DFT results

Cu<sub>8</sub>Ga<sub>7</sub>OsO<sub>16</sub> (space group P1, no. 1) by r2SCANh (remark: the magnetic order is undecided) -> magnetic moment per atom 0.03 μB per atom